Compound & Case & Functional & Remark & ¹⁷O quadrupolar coupling constant C_Q [MHz] & EFG asymmetry parameter η \\
\hline
amorphous InGaZnO₄ cooled from the melt at 270 K/ps & O atom (of a hydroxyl; neighbours Zn at 1.98 Å (which has 4 O), Zn at 2.03 Å (4 O), In at 2.31 Å (4 O); H at 1.000 Å; 1.0 Å from the defect) at interstitial H (charge -1; as a hydroxyl; nearest metals Zn at 2.5 Å, Ga at 2.6 Å, Zn at 2.6 Å, Ga at 2.8 Å and In at 2.8 Å) & r²SCAN & such values missed their lab check; a learned potential made the glass; it may ionize in a larger cell; metals trap two of the electrons, and in HSE06 such forms are almost never as stable as charge +1 & -3.94 & 0.80 \\